First-principles data

## Zr4V3CrGe4 [C2/m], P = 5 GPa
PET-OMAD-S (machine-learned potential) results
min. optical phonon freq. at Γ (imag. as negative): -89.72 cm^-1

## TaNiGa [F-43m], -1% biaxial strain in the (001) plane
r2SCAN results
min. optical phonon freq. at Γ (imag. as negative): 198.8 cm^-1

## RbYSeTe [R3m]
PET-MAD-S 1.6 (machine-learned potential) results
min. optical phonon freq. at Γ (imag. as negative): 71.11 cm^-1
mean phonon thermal conductivity κph at a temperature of 300 K: 2.594 W m-1 K-1
basal-plane (⊥ c) lattice thermal conductivity at room temperature: 3.019 W m-1 K-1
lattice thermal conductivity κL along c at room temperature: 1.742 W m-1 K-1
orientation-averaged phonon thermal conductivity at room temperature for isotopically pure material: 2.624 W m-1 K-1

## AlB2-type VB2 [P6/mmm], uniaxial [0001] strain of +1.5%
LDA results
min. optical phonon freq. at Γ (imag. as negative): 486.3 cm^-1